{"compound": "intermediate species in the vapor-phase ligand exchange of ReCl5 with Al(CH3)3 producing Re(CH3)Cl4 and Al(CH3)2Cl", "system": "spin multiplicity 3, containing both old and new bonds", "method": "ωB97X-D3(BJ)", "Re–Cl distance (bond broken in the reaction) [angstrom]": 2.47, "Re-Cl Mayer bond order (bond broken by the reaction)": 0.54, "Al–C distance (bond broken in the reaction) [angstrom]": 2.23, "Al-C Mayer bond order (bond broken by the reaction)": 0.40, "Re–C distance (bond formed in the reaction) [angstrom]": 2.26, "MBO of the Re–C bond that forms in the reaction": 0.77}